crystal & case & functional & remark & thermodynamic charge transition level ε(0/-2) referenced to the GaAs valence band maximum [eV] \\
\hline
interstitial oxygen near the interface of an Al$_2$O$_3$ layer on Ga-terminated GaAs(001) & 8.1 Å into the GaAs from interface 2, the lower cation-terminated (001) face of GaAs against Al2O3, bonded to 1 As + 1 Ga at charge 0, bonded to 4 Ga at charge -2 & TASK & one site in one model; the same calculation in HSE06 missed its lab check & 1.16 \\